Calculated properties

* rhombohedral Hf2ZrCr2N5 (space group R3m), +0.5% (0001) biaxial strain: PBEsol a-axis lattice constant 3.132 Å, unit-cell parameter c 36.61 Å, crystallographic density Dx 9.968 g/cc, mean distance to the closest neighbouring atom 2.154 Å, distance from zirconium to the closest atom in its first coordination shell 2.239 Å, longest Zr–X distance (X = first-shell neighbor) 2.275 Å
* wurtzite AlN (space group P63mc), at 6 GPa: PBE computed energy gap 4.25 eV; vs observed: AlN (adamantine, P63mc) at ambient pressure: band gap 6.2 eV (300 K)
* orthorhombic PbAu2ZrSe4 (space group Imm2): PBE computed energy gap 0.00 eV
* Sc2SbAsSe3Te3, nanosheet: LDA (remark: doubtful) VBM depth below vacuum 5.08 eV
* cubic BaSnO3, keeping the PbSnO3 lattice: LDA bulk modulus B0 209 GPa; vs observed: unstrained BaSnO3 (cubic, Pm-3m): bulk modulus 145.87 GPa (ceramic, 298 K, about 95% dense, derived from measured E and G)
* hexagonal GaN: PBE Debye characteristic temperature from elastic data 610.0 K; vs observed: Debye temperature 600 K (wurtzite)
* wurtzite InSb, relaxed from Cmc2_1: WC (remark: doubtful: it includes the strain energy of another functional's geometry) total energy with respect to the NaCl-type structure -62.55 meV/atom
* monoclinic Hf3ScTi4Si8 (space group Pm): PBEsol (remark: doubtful: the average over energy may be far from the value at the Fermi level itself, and can even change the other way) mean density of states in a window of roughly ±0.4 eV centred on EF 0.397 states/eV per atom
* NbWS4, nanosheet: PBEsol (remark: without LO-TO splitting) highest optical phonon frequency at Γ 402 cm-1
* Sn3Ge3Si6N16 (space group P1), -2.25% biaxial strain in the (010) plane: PBEsol V/N 12.1 A^3/atom
* BaAl2 (space group Fd-3m): PBEsol V/N 24.6 A^3/atom
* m-ZrO2, +2% strain along the [001] axis, no transverse cell relaxation: SevenNet-0 (machine-learned potential) E_strained − E_unstrained 3.393 meV/atom, uniaxial stress (+ tensile, − compressive) 4.512 GPa
* PbSi3C4 (space group P3m1), +1.5% uniaxial strain along [11-20]: GFN1-xTB (tight binding) frequency of the lowest Γ-point optical mode (negative values denote imaginary frequencies) 91.40 cm-1
* rhombohedral ZnSiO3 (space group R32), (0001) in-plane biaxial strain of +2%, no out-of-plane cell relaxation: MACE-MPA-0 (machine-learned potential) E_strained − E_unstrained 10.96 meV/atom, average in-plane stress (σxx + σyy)/2 (tensile > 0) 9.061 GPa
* cubic RhTe (space group Fm-3m): PET-OMAD-S (machine-learned potential) bulk modulus B0 123 GPa
* cubic NbP (space group Fm-3m): r2SCAN (remark: doubtful: it includes the strain energy of another functional's geometry) formation energy -0.69 eV per atom